Calculated properties

Compound & Symmetry & System & Method & Remark & Result \\
\hline
isolated system of one neutral calcium atom and one neutral tantalum atom & - & energetically most favorable electronic state identified & scalar-relativistic r2SCAN & - & energy difference ΔE between the second-lowest and lowest electronic configurations found at a separation of 1.8 Å 0.06 eV; energy difference ΔE between the second-lowest and lowest electronic configurations found at a separation of 2 Å 0.25 eV; energy difference ΔE between the second-lowest and lowest electronic configurations found at a separation of 2.2 Å 0.31 eV; energy difference ΔE between the second-lowest and lowest electronic configurations found at a separation of 2.4 Å 0.23 eV \\
otherwise H-covered Si(001)-2×1 & - & band of the Ge-H stretch of GeH bonded to Ge and two Si (one mode per cell) at the reacting site after the step SiH3CH3(g) → SiH2CH3* + H* (at the two atoms of one dimer (bare Ge and bare Ge)), 2.4 nm² cell & DFT-PBEsol & not checked against measurements; the product may have lower forms & surface-normal component of the infrared intensity per cell 20 km/mol \\
a-InGaZnO4 & - & O atom (bonded to 1 In and 2 Ga; 3.58 Å from the defect) at an O vacancy (charge +2; the missing O was bonded to 1 In, 1 Ga and 2 Zn; nearest metals Ga at 2.0 Å, Zn at 2.1 Å, Zn at 2.2 Å, In at 2.4 Å and Ga at 3.5 Å) & DFT (r2SCAN) & not checked against measurements; a learned potential made the glass; without the cell's charged background, about 0.2 eV higher per unit of positive charge; with the core hole its sign may differ & initial-state O 1s core-level shift (CLS) from the mean O binding energy in the defect-free film 0.29 eV; initial-state ΔBE(O 1s) vs. the same atom without the defect 0.04 eV \\
amorphous SiO2 with 4.1 OH per nm² & - & reaction O-[C4H12NSi]* + MoCp2H2 → O-MoH(C5H5)2* + [C4H12NSi]H (MoCp2H2 = bis(cyclopentadienyl)dihydridomolybdenum) at a full inhibitor layer of bis(dimethylamino)dimethylsilane (bound by SiMe2(NMe2)2 + H* → SiC4H12N* + C2H7N; 2.1 per nm²), less one molecule per cell,, 1.45 nm² cell & optB88-vdW//r2SCAN+rVV10 & not checked against measurements; one patch of a glass that a learned potential made; the reference layer relaxed to a lower form; the slab has a lower form & reaction energy from the separated reactants to the adsorbed products 0.33 eV; reaction energy to the fully separated products, referenced to the separated reactants 1.26 eV \\
monoclinic hafnium oxide & - & Y substitutional on Hf (YHf), charge +1, spin 1, about C1 symmetry, nucleus: O with 3 Hf at 2.05 to 2.16 Å, 2.67 Å from the atom with the most spin & r2SCAN on HSE06 geometries & a lower, rearranged state exists & ¹⁷O nuclear quadrupole coupling e²Qq/h 0.99 MHz; net spin within the atom's Voronoi cell 0.075 electrons \\
amorphous In-Ga oxide (In:Ga = 3:1) & - & O atom (bonded to 4 In; 2.66 Å from the defect) at an O vacancy (charge +2; the missing O was bonded to 3 In; nearest metals In at 2.2 Å, In at 2.3 Å, In at 2.3 Å, In at 3.6 Å and In at 3.6 Å) & DFT (r2SCAN) & such values missed their lab check; a learned potential made the glass; the sign means little, as η is near 1 & oxygen-17 quadrupolar coupling C_Q 2.70 MHz; quadrupole asymmetry parameter η 0.95 \\
CH2CCH2 surface species on tetragonal MoSi2(110) with Mo and Si in the outermost layer & - & - & rev-vdW-DF2 & this method missed its lab check on binding energies & harmonic-oscillator adsorption free energy at 10 Pa, 200 °C -1.09 eV; harmonic-oscillator adsorption free energy at 10 Pa, 300 °C -0.81 eV; harmonic-oscillator adsorption free energy at 10 Pa, 400 °C -0.53 eV \\
AlN(10-10) with NH2 on every surface Al and H on every surface N, one per atom & - & reaction N-H* + SiH3(NiPr2) → N-SiH3* + HNiPr2 (first ligand exchange), surface cell area 0.93 nm² & ωB97M-V//r2SCAN+rVV10 & not checked against measurements & binding energy before reaction (negative if bound) -0.61 eV; reaction energy with both reactants and products at infinite separation -0.23 eV; overall reaction energy at the best site found, separated reactants to separated products -0.38 eV; reaction energy to the adsorbed product state, referenced to the separated reactants, before desorption -0.60 eV; desorption energy E_des (gaseous product) 0.36 eV \\
scission of surface-bound SiH3SiH2 into surface-bound SiH3 and SiH2 on Ru(10-15) & - & - & r2SCAN+rVV10//rev-vdW-DF2 & the same calculation in rev-vdW-DF2 missed its lab check; an adsorbate has partly split; a lower path, on which other bonds change too, may exist & E_a from the adsorbed reactant 0.36 eV \\
gaseous LaCl(OiPr) & - & name: chloro(isopropoxo)lanthanum & ωB97M-V//ωB97X-D3(BJ) & not checked against measurements & AEA 0.93 eV \\
molybdenum & Im-3m, No. 229 & randomly distributed P_Mo substitutional defects, concentration of 6.0 per 100 host sites & r2SCAN on PBEsol geometries & - & approx. Mo share of PDOS(E_F) 99 %; approx. P share of PDOS(E_F) 1 % \\
gaseous AsO2Cl & - & name: chlorodioxoarsenic & ωB97M-V without VV10//ωB97X-D3(BJ) & not checked against measurements & isotropic static electronic polarizability 7.22 Å3 \\
surface dissociation step SiH2F2* + * → SiH2F* + F* on Ni/Si-terminated NiSi(111) & - & - & optB88-vdW//rev-vdW-DF2 & the same calculation in rev-vdW-DF2 missed its lab check & E_a from the adsorbed reactant 0.68 eV; E_TS relative to the gas-phase reactant 0.35 eV \\
sinoite (disilicon dinitride oxide) & - & Zn interstitial (Zn_i) & G₀W₀@r2SCAN + r2SCAN relaxation energies & a lower state may be missing; an unsure finite-size correction; the host's gap may be too narrow; not converged with the cell's size; not checked against measurements & charge-state transition level (2+/+) referenced to the VBM 3.58 eV \\
gaseous CuC5F3H9O5P in the saturated vapor over solid Cu4(C3H9O3P)4(O2CCF3)4 (C3H9O3P has SMILES COP(OC)OC) & - & ordered model of a disordered molecular solid, P-1 symmetry, primitive-cell Z = 2 & PBE0-D4//rev-vdW-DF2 & the same calculation in rev-vdW-DF2 missed its lab check on differences between like compounds; melting and decomposition are ignored; this method overstates metal-organics' vapor pressures, on average over tenfold; a very soft mode may overstate the entropy and pressure & vapor mole fraction y_i at P_sat = 1 Torr 0.99 \\
a-Al2O3 (7.2 OH/nm²) & - & reaction O-H* + MoO2Cl2 → O-MoO2Cl* + HCl at a full inhibitor layer of acetylacetone (enol) (bound by Hacac + OH* → C5H7O2* + H2O; 3.6 per nm²), 1.11 nm² surface unit cell, gas-phase pressure of 10 Pa & transition-state theory on HSE06-D3(BJ)//r2SCAN+rVV10 & not checked against measurements; one patch of a glass that a learned potential made; the slab has a lower form; with estimated vibrations & activation energy for reaction out of the adsorbed state from the Arrhenius equation at 400 °C 1.12 eV; log10[k(400 °C)/s⁻¹] for the adsorbed precursor state reacting 3.8; base-10 logarithm of the reverse rate coefficient in s⁻¹ at 400 °C 10.9; decadic logarithm of the reaction probability per incident molecule at 400 °C -10.3 \\
slab model of the orthorhombic Pca21 Hf0.5Zr0.5O2 (110) surface (free-standing, 8 cation layers) & - & P ∥ c, alternating Hf/Zr planes, 3 H2O(ads)/37 Å² on each face & r2SCAN+rVV10 & not checked against measurements; sensitive to the arrangement of H & abs. face-to-face vacuum-level offset 0.01 eV; ionisation energy change ΔIE from the bare film (bulk band-edge reference, two-face average) -0.31 eV \\
Si vacancy near the HfO2/Si(001) interface & - & 4.6 Å into the Si from interface 1, the upper (001) face of Si against HfO2, at a site bonded to 4 Si, Fermi level at the VBM of Si, against Si & DFT (r2SCAN) & one site in one model; the defect moves or rebonds away from this site; not checked against measurements & formation energy of the 0 charge state 2.38 eV; formation energy of the -2 charge state 4.02 eV \\
4H-SiC(000-1) with H on all other sites & - & reaction CH3* → CH2* + H* (decomposition of an adsorbed fragment; the group's H moves to a surface C atom that is two bonds from its site) at two neighbouring top atoms (C-CH3 and bare C), surface cell area 0.98 nm² & r2SCAN+rVV10 & - & R(H-C) in the transition-state geometry, new bond 1.46 Å; R(C-H) in the transition-state geometry, bond broken 1.47 Å; lower limit of the transition-state imaginary frequency 1905 cm^-1 \\
the reaction O2* → 2 O* on Rh(111) precovered with 11.9 O per nm² & - & 1.01 nm² cell & rev-vdW-DF2 & this method missed its lab check on clean surfaces' barriers & E_a from the adsorbed reactant 0.38 eV; reverse barrier height, E_b,rev, from products at infinite separation on the surface 1.84 eV; coverage-induced shift of the transition-state energy from its clean-surface value, both relative to the gas phase 1.66 eV \\
gas-phase dissociative ionization e⁻ + Sn(OtBu)3 → Sn(OtBu)2⁺ + OtBu + 2 e⁻ & - & - & ωB97M-V//ωB97X-D3(BJ) & not checked against measurements & thermodynamic threshold energy at 0 K 9.90 eV \\
the gas-phase reaction MoO2(acac)2 → MoO2(CH3C(O)CHC(CH2)O) + Hacac & - & Hacac: acetylacetone (enol), acac: acetylacetonate & transition-state theory on PBE0-D3(BJ) with Lindemann falloff & the same calculation in ωB97M-V missed its lab check on main-group rates; the saddle lies below the separated products & common logarithm of the gas-phase rate coefficient in s⁻¹ at 300 °C, N2 pressure 100 Pa -2.9 \\
gaseous WCl5 & - & - & PBE0-D3(BJ) & spin-orbit coupling is treated only roughly & electric dipole moment 0.67 D; HOMO energy, E_HOMO -6.97 eV; calculated E_gap (HOMO-LUMO) 2.32 eV; zero-point correction 17.0 kJ/mol; standard entropy S° at 298 K 407 J/(mol K); harmonic wavenumber of the strongest infrared band 369 cm^-1 \\
(110) face of bare tungsten & - & ordered monolayer of the carboxylic acid C9H18O2 (R-COOH → RCOO* + ½ H2, R = octyl), areal density 3.54 nm⁻², 1-molecule supercell & rev-vdW-DF2 & not checked against measurements & work function of the surface without the monolayer 5.11 eV \\